Computed values

At the MS2 level, Ge4RuP4 (space group P1) (-0.75% uniaxial strain along [100]) shows a hole mass (harmonic mean over directions) of 1.256 m_e.
According to r²SCAN+D3(BJ), monoclinic C$_{12}$H$_{12}$S$_{4}$ (space group P2$_{1}$/c, monoclinic) (at 2 GPa) has a hole mass (harmonic mean over directions) of 0.701 m_e.
According to r2SCAN, tetragonal N2 Sr1 Zr1 (space group I$\bar{4}$2d, tetragonal) has a hole mass (harmonic mean over directions) of 1.174 m_e.
According to v2-sregTM, Sr2Sc2O5 (space group P4/mmm) (remark: doubtful) has a hole mass (harmonic mean over directions) of 1.175 m_e.
At the rVV10 level, triclinic C$_{16}$H$_{4}$F$_{6}$P$_{2}$O$_{2}$ (space group P$\bar{1}$, triclinic) (remark: doubtful) shows a hole mass (harmonic mean over directions) of 2.433 m_e.
At the LAK level, cubic Bi1 O6 Pb2 Sc1 (space group Fm$\bar{3}$m, cubic) (remark: doubtful) shows a hole mass (harmonic mean over directions) of 1.642 m_e.
At the LAK level, LaSn2BiO6 (space group R-3) (on the lattice of LaSn2TaO6) shows a hole mass (harmonic mean over directions) of 1.406 m_e.
According to LDA, LiCuHgSiS4 (space group I-4) has a hole mass (harmonic mean over directions) of 0.660 m_e, a shear modulus (Hill average) of 23.05 GPa, a Young's modulus (Hill average) of 62.44 GPa, an elastic constant C11 of 95.73 GPa and an elastic constant C12 of 66.76 GPa.
At the rev-vdW-DF2 level, orthorhombic tungsten(VI) sulfide (space group Pbcn, orthorhombic) (at 1 GPa) shows a hole mass (harmonic mean over directions) of 0.929 m_e.
At the rVV10 level, Sn4H8N2S2 (space group C2/c) (+2% biaxial strain in the (001) plane, other dimensions held) shows a hole mass (harmonic mean over directions) of 2.345 m_e, an energy relative to the unstrained cell of 1.150 meV/atom and a mean in-plane stress, positive in tension of 0.512 GPa.
According to r2SCAN, fcc argon (remark: doubtful) has a hole mass (harmonic mean over directions) of 3.674 m_e.
At the PBEsol level, rhombohedral Ge3 N8 Si3 (space group R3, rhombohedral) (-3% [0001] uniaxial strain) (remark: doubtful) shows a hole mass (harmonic mean over directions) of 1.283 m_e.
At the TASK level, Mg5SnS4Te2 (space group P3m1) shows a hole mass (harmonic mean over directions) of 0.582 m_e.
According to SCAN+rVV10, cubic K2 O6 Po1 Zr1 (space group Fm$\bar{3}$m, cubic) (remark: doubtful) has a hole mass (harmonic mean over directions) of 1.463 m_e.
At the HSE06 level, Na4MgSi2Se6 (space group C2) (-3% uniaxial strain along [100], other dimensions held) (remark: doubtful) shows a hole mass (harmonic mean over directions) of 1.323 m_e.
At the r2SCAN level, rhombohedral Al3 Ga1 N7 Sc3 (space group R3m, rhombohedral) (+2% [1$\bar{1}$00] uniaxial strain, lateral dimensions fixed) shows a hole mass (harmonic mean over directions) of 0.625 m_e, an energy relative to the unstrained cell of 5.498 meV/atom and a uniaxial stress, positive in tension of 9.197 GPa.